First-principles data

crystal	system	theory	remark	result
bare (0001) face of ruthenium	full inhibitor layer of phenol (bound by phenol → C6H5O* + ½ H2), 1.57 nm² periodic slab, molecular surface concentration 2.5 nm⁻²	rev-vdW-DF2//r²SCAN+rVV10	r2SCAN+rVV10 missed its lab check on layers' densities and losses	total reaction energy of the layer divided by its number of molecules -2.45 eV; reaction energy of putting back the most weakly held molecule -1.87 eV
bare (111) face of copper	full inhibitor layer of benzotriazole (bound by benzotriazole → C6H4N3* + ½ H2), 1.48 nm² periodic slab, molecular surface concentration 4.7 nm⁻²	optB88-vdW//r²SCAN+rVV10	r2SCAN+rVV10 missed its lab check on layers' densities and losses	total reaction energy of the layer divided by its number of molecules -1.11 eV; reaction energy of putting back the most weakly held molecule -0.89 eV
bare (110) face of molybdenum	full inhibitor layer of trichloro(propyl)silane (bound by Si(nPr)Cl3 → SiC3H7* + 3 Cl*), 1.54 nm² periodic slab, molecular surface concentration 2.0 nm⁻²	RPBE//r²SCAN+rVV10	r2SCAN+rVV10 missed its lab check on layers' densities and losses; the first product reacted further	total reaction energy of the layer divided by its number of molecules -2.96 eV; reaction energy of putting back the most weakly held molecule -1.94 eV
bare (110) face of tungsten	full inhibitor layer of 1,3-dimethylimidazol-2-ylidene (bound by IMe → C5H7N2* + ½ H2), 1.48 nm² periodic slab, molecular surface concentration 3.4 nm⁻²	rev-vdW-DF2//r²SCAN+rVV10	r2SCAN+rVV10 missed its lab check on layers' densities and losses; the full layer is bonded otherwise than a lone molecule	total reaction energy of the layer divided by its number of molecules -2.29 eV; reaction energy of putting back the most weakly held molecule -1.72 eV
a-SiO2 surface covered with fluorine at 4.1 atoms/nm²	full inhibitor layer of aniline (bound by aniline + F* → C6H6N* + HF), 1.45 nm² periodic slab, molecular surface concentration 3.4 nm⁻²	r²SCAN+rVV10	this method missed its lab check on layers' densities and losses; one patch of a glass that a learned potential made; the full layer is unfavourable at 200 °C and 100 Pa; the slab has a lower form; this layer may not form	total reaction energy of the layer divided by its number of molecules 0.53 eV; reaction energy of putting back the most weakly held molecule 0.53 eV
pristine TiN(100)	full inhibitor layer of trichloro(propyl)silane (bound by Si(nPr)Cl3 → SiC3H7Cl2* + Cl*), 1.78 nm² periodic slab, molecular surface concentration 1.7 nm⁻²	RPBE//r²SCAN+rVV10	r2SCAN+rVV10 missed its lab check on layers' densities and losses; its electronic state is in doubt	total reaction energy of the layer divided by its number of molecules -0.35 eV; reaction energy of putting back the most weakly held molecule 0.07 eV
amorphous Al2O3 surface with an OH density of 7.2 nm⁻²	full inhibitor layer of hexanethiol (bound by HexSH + OH* → C6H13S* + H2O), 1.11 nm² periodic slab, molecular surface concentration 4.5 nm⁻²	HSE06-D3(BJ)//r²SCAN+rVV10	r2SCAN+rVV10 missed its lab check on layers' densities and losses; one patch of a glass that a learned potential made; the slab has a lower form	total reaction energy of the layer divided by its number of molecules -0.26 eV; reaction energy of putting back the most weakly held molecule -0.33 eV
non-crystalline Si3N4 with 4.3 surface NH2 and 4.3 surface NH per square nanometer	full inhibitor layer of CF3C2H4SH (bound by CF3C2H4SH + NH2* → C3H4SF3* + NH3), 1.16 nm² periodic slab, molecular surface concentration 3.4 nm⁻²	HSE06-D3(BJ)//r²SCAN+rVV10	r2SCAN+rVV10 missed its lab check on layers' densities and losses; one patch of a glass that a learned potential made; the slab has a lower form; this layer may not form	total reaction energy of the layer divided by its number of molecules -0.38 eV; reaction energy of putting back the most weakly held molecule -0.26 eV
amorphous HfO2 surface with an OH density of 6.7 nm⁻²	full inhibitor layer of 1,2-ethanedithiol (bound by ethanedithiol + OH* → C2H5S2* + H2O), 1.19 nm² periodic slab, molecular surface concentration 3.3 nm⁻²	optB88-vdW//r²SCAN+rVV10	r2SCAN+rVV10 missed its lab check on layers' densities and losses; one patch of a glass that a learned potential made; the full layer is unfavourable at 200 °C and 100 Pa	total reaction energy of the layer divided by its number of molecules -0.21 eV; reaction energy of putting back the most weakly held molecule 0.12 eV
wurtzite CoO(0001) with 5.7 bridging OH per nm² (a model of cobalt's native oxide)	full inhibitor layer of pyridine (bound by pyridine → pyridine*), 1.40 nm² cell, 2.8 molecules per nm²	rev-vdW-DF2//r²SCAN+rVV10	r2SCAN+rVV10 missed its lab check on layers' densities and losses; this layer may not form; this method nearly closes the oxide's gap	total reaction energy of the layer divided by its number of molecules -1.15 eV